Computed values

DFT-r2SCAN predicts that oxygen vacancy (V_O) close to the interface between amorphous ZrO2 and amorphous Al2O3 (1.8 Å into the a-ZrO2 from interface 1) (remark: one site in one model; shallow levels aren't counted; a lower structure may be missing) has a stable charge with the Fermi level at the VBM of amorphous ZrO2 of 2 e and a stable charge with the Fermi level at the CBM of amorphous ZrO2 of 0.00 e.